Simulation summary

| compound | space group | functional | remark | aggregate shear-wave velocity VS [km s⁻¹] | θD^el [K] |
|---|---|---|---|---|---|
| AlPO2S2 | P1 | PBEsol | - | 2.961 | 364.7 |
| Ag2ZnGa | Cmmm | PBEsol | - | 1.376 | 185.3 |
| Ca3MgAg5La3 | Imm2 | PET-OMAD-S (machine-learned potential) | - | 1.760 | 197.2 |
| Pd4InGaAl4 | C2/m | PET-OMat-S (machine-learned potential) | - | 2.602 | 335.8 |
| Zr6Mn2FeRh3 | Cmmm | MACE-MPA-0 (machine-learned potential) | - | 2.483 | 322.9 |
| ordered Sr2Sb0.25As0.75 | Amm2 | MACE-MPA-0 (machine-learned potential) | - | 2.082 | 211.1 |
| BeCdSSe | Pmm2 | PBEsol | - | 2.482 | 302.6 |
| Y2ZnCo3 | R-3m | r2SCAN | doubtful: it relaxed to a cell whose proportions differ from the given one's by over 8% | 2.396 | 313.4 |
| Ga3BP4 | P-4m2 | LDA | - | 3.938 | 499.7 |
| BaIrSnO6 | P312 | PBEsol | not the ground state | 2.293 | 306.3 |
| LaY3P4 | Pm-3m | PET-OMAD-S (machine-learned potential) | - | 3.068 | 356.1 |
| Al3GaP2As2 | Pmm2 | r2SCAN | - | 3.768 | 447.3 |
| BeCdZnTe2Se | C2 | PBEsol | - | 2.068 | 233.0 |
| BaPbMo2O6 | Fm-3m | PBEsol | - | 3.084 | 441.0 |
| Cs2Mg2SnTe4 | C2/m | HSE06 | - | 1.598 | 156.3 |
| BeMg3Te4 | Cm | PBEsol | - | 1.921 | 206.1 |